Simulation summary

Q: What does r2SCAN give for LiAgNb2N3F3 (No. 5) (remark: doubtful: the cell and its end members may not have kept one structure)?
A: The enthalpy of mixing ΔH_mix from the C2 end members Li2Nb2N3F3 and Ag2Nb2N3F3 is -6.060 meV/atom.